DFT results

DFT-PBEsol predicts that Nb2PtAl3 [P3m1, #156] has a minimum optical phonon frequency ω_min at the Γ point (imaginary modes negative) of -54.75 cm⁻¹. EAM (force field) predicts that Ti2Co [I4/mmm] has a minimum optical phonon frequency ω_min at the Γ point (imaginary modes negative) of 207.5 cm⁻¹. DFT-PBEsol gives iron(II,III) sulfide (Fe3S4) [Fd-3m, #227] (at 5 GPa) (remark: doubtful) a minimum optical phonon frequency ω_min at the Γ point (imaginary modes negative) of -89.86 cm⁻¹. DFT (r2SCAN) predicts that Li3PO4 [I-42m] has a minimum optical phonon frequency ω_min at the Γ point (imaginary modes negative) of 251.0 cm⁻¹, a mean electronic dielectric constant ε∞ of 2.456, a long-wavelength index of refraction (isotropic average) of 1.567 and an optical anisotropy Δn (ne − no) of 0.006. In experiments on Li3PO4 (lithiophosphate, Pmn21), the refractive index is 1.557 (at 589 nm, middle principal value). PET-OMat-S (machine-learned potential) gives half-Heusler HfRhBi a minimum optical phonon frequency ω_min at the Γ point (imaginary modes negative) of 133.6 cm⁻¹, a directionally averaged lattice thermal conductivity κL at 300 K of 11.18 W/m·K and a mean κ_lat of the monoisotopic crystal at T = 300 K of 11.23 W/m·K. PET-MAD-S 1.6 (machine-learned potential) gives aluminum vanadate (AlVO4) [C2/m, #12] a minimum optical phonon frequency ω_min at the Γ point (imaginary modes negative) of 135.7 cm⁻¹, a directionally averaged lattice thermal conductivity κL at 300 K of 14.28 W/m·K and a mean κ_lat of the monoisotopic crystal at T = 300 K of 14.29 W/m·K. r²SCAN+D3(BJ) gives beta-selenium dioxide [Pmc21, #26] (biaxially strained by +0.8% in the (001) plane) a minimum optical phonon frequency ω_min at the Γ point (imaginary modes negative) of 43.38 cm⁻¹. DFT-PBEsol predicts that GeSn9 [R3m, #160] has a minimum optical phonon frequency ω_min at the Γ point (imaginary modes negative) of 25.48 cm⁻¹. BEEF-vdW predicts that Cu2In4SbPSe4 [C222] has a minimum optical phonon frequency ω_min at the Γ point (imaginary modes negative) of 29.11 cm⁻¹. CHGNet 0.3.0+D3(BJ) (machine-learned potential) predicts that N [P42/mnm] has a minimum optical phonon frequency ω_min at the Γ point (imaginary modes negative) of 18.47 cm⁻¹. DFT (r2SCAN) predicts that Rb2K3AgO2Te [Pmm2, #25] (biaxially strained by +3% in the (100) plane) has a minimum optical phonon frequency ω_min at the Γ point (imaginary modes negative) of 46.69 cm⁻¹, a mean electronic dielectric constant ε∞ of 3.184 and a long-wavelength index of refraction (isotropic average) of 1.784. N12 gives Rb3BrI2 [P-3m1, #164] a minimum optical phonon frequency ω_min at the Γ point (imaginary modes negative) of 30.01 cm⁻¹, a mean electronic dielectric constant ε∞ of 2.613, a long-wavelength index of refraction (isotropic average) of 1.617 and an optical anisotropy Δn (ne − no) of -0.002. PET-OMat-S (machine-learned potential) predicts that AlB3NAs3 [Pm, #6] has a minimum optical phonon frequency ω_min at the Γ point (imaginary modes negative) of -144.9 cm⁻¹. DFT-PBEsol gives beryllium oxide (BeO) [I4/m, #87] a minimum optical phonon frequency ω_min at the Γ point (imaginary modes negative) of 239.4 cm⁻¹, a directionally averaged lattice thermal conductivity κL at 300 K of 111.7 W/m·K, a phonon thermal conductivity κph in the plane normal to c at 300 K of 95.03 W/m·K, a phonon thermal conductivity along the c-axis at 300 K of 145.0 W/m·K and a mean κ_lat of the monoisotopic crystal at T = 300 K of 112.1 W/m·K. When BeO (P63mc) is measured, the thermal conductivity is 250 W/(m K) (substrate). When BeO (alpha, P63mc) is measured, the thermal conductivity is 2.72 W/(cm K) (300 K). When BeO (bromellite, P63mc) is measured, the thermal conductivity is 370 W/(m K) (in the basal plane). DFT (r2SCAN) predicts that Ti2NbV2Fe [C2/m, #12] (biaxially strained by -3% in the (100) plane) has a minimum optical phonon frequency ω_min at the Γ point (imaginary modes negative) of 127.0 cm⁻¹. DFT (r2SCAN) gives NbMoCN [R3m, #160] (at the lattice parameters of NbZrCN) a minimum optical phonon frequency ω_min at the Γ point (imaginary modes negative) of 121.7 cm⁻¹. MACE-MPA-0 (machine-learned potential) predicts that CuIn [P63/mmc, #194] (-1.5% axial strain in the [1-100] direction) has a minimum optical phonon frequency ω_min at the Γ point (imaginary modes negative) of 92.27 cm⁻¹. DFT (r2SCAN) gives Rh2PdZn3 [P4/mmm, #123] (biaxially strained by +1% in the (100) plane) a minimum optical phonon frequency ω_min at the Γ point (imaginary modes negative) of 101.7 cm⁻¹. DFT (r2SCAN) gives BeCd2Te3 [P3m1] (+2.4% biaxial strain in the (0001) plane, other dimensions held) a minimum optical phonon frequency ω_min at the Γ point (imaginary modes negative) of 22.03 cm⁻¹, a mean electronic dielectric constant ε∞ of 7.338 and a long-wavelength index of refraction (isotropic average) of 2.709. DFT-PBEsol gives ZrMoNbN3 [P3m1, #156] a minimum optical phonon frequency ω_min at the Γ point (imaginary modes negative) of 123.7 cm⁻¹. DFT (r2SCAN) gives L10 AuCu (+2% [100] uniaxial strain, lateral dimensions fixed) a minimum optical phonon frequency ω_min at the Γ point (imaginary modes negative) of 128.4 cm⁻¹. DFT (r2SCAN) gives ScGa2 [P6/mmm] a minimum optical phonon frequency ω_min at the Γ point (imaginary modes negative) of 72.94 cm⁻¹. DFT-PBEsol gives Y2B2O4SeS [Cm, #8] a minimum optical phonon frequency ω_min at the Γ point (imaginary modes negative) of 72.56 cm⁻¹, a mean electronic dielectric constant ε∞ of 4.149 and a long-wavelength index of refraction (isotropic average) of 2.037. DFT (r2SCAN) gives Y2LuInO [P4/mmm, #123] (at 15 GPa) a minimum optical phonon frequency ω_min at the Γ point (imaginary modes negative) of 121.2 cm⁻¹.